| Crystal | System | Functional | Cl-Al distance at the transition state (a bond that the reaction forms) [Å] | Si-F distance at the transition state (a bond that the reaction forms) [Å] | Si-Cl distance at the transition state (a bond that the reaction breaks) [Å] | F-Al distance at the transition state (a bond that the reaction breaks) [Å] | Lower bound on the transition state's imaginary frequency [cm-1] |
|---|---|---|---|---|---|---|---|
| α-AlF₃ (11-20) surface | ligand transfer F* + SiCl4 → Cl* + SiFCl3, which hands Cl to a top Al atom (originally bonded to 5 F), 1.39 nm^2 surface supercell | r2SCAN+rVV10 | 2.23 | 1.67 | 2.52 | 1.92 | 45 |